Simulation summary

GeSiC (I-4m2) by DFT-LDA -> DOS within ~0.4 eV of EF 0.135 states/eV per atom
RbSb (P21/c), S substituting for Sb (8-fold site), 1 in 16 by hybrid DFT (HSE06) -> a-axis length 7.429 Å, lattice constant b 7.307 Å, cell parameter along the c axis 13.91 Å, relative change in volume per atom 0.009 %
Cu7 O12 Sr1 (Im-3), neutral copper vacancy defect (VCu) (4-fold site), 40-atom supercell by DFT (PBEsol) -> DOS within ~0.4 eV of EF 0.715 states/eV per atom
Cu1 La1 Pd1 Sn2 (P2_1/m) by PET-OMat-S (machine-learned potential) -> mean atomic volume 22.6 Å^3/atom
Mg2 O6 Sc1 V1 (R3) by DD-RSH-CAM -> computed maximum gap around the Fermi energy 4.979 eV, computed HOMO-LUMO gap 4.979 eV
Ru1 Ta1 V2 (F-43m) by hybrid DFT (HSE06) -> DOS within ~0.4 eV of EF 0.652 states/eV per atom
BaV2CoO8 (P-3), (10-10) surface, 13.4 Å film by r²SCAN+rVV10 -> largest on-site spin moment 0.805 μB
In3 Pd7 (C2/m) by DFT (r2SCAN) -> DOS within ~0.4 eV of EF 0.311 states/eV per atom
Al1 As1 In1 Sb1 (R3m), zinc atom occupying an indium lattice site (ZnIn) (next to 1 As and 3 Sb), substituted fraction x = 1/8 by DFT (r2SCAN) (remark: doubtful: the moment doesn't fit the electron count, so bands are partly filled on this k-mesh) -> net μ_spin per cell 0.558 μB, largest on-site spin moment 0.057 μB
Au2 Ca1 Mg2 (P4/mmm), neutral magnesium vacancy defect (VMg), vs. pure elements, 30 atoms/cell by hybrid DFT (HSE06) (remark: doubtful: it includes the strain energy of another functional's geometry) -> energy of formation 0.63 eV
La2 N3 O1 Ta1 (Immm), (100) surface, 9.9 Å thick film by hybrid DFT (HSE06) -> computed VBM–CBM gap 1.69 eV
Al2 Fe1 Mn1 (I-4m2), (100) surface, 7.2 Å thick film by DFT (r2SCAN) -> total magnetic moment per atom 1.42 μB/atom